Ba₂FeBiO₆ (barium iron bismuth oxide) (Fm3̄m) was studied in DFT (PBEsol) (remark: not the ground state), where its energy of formation equals -1.96 eV/atom.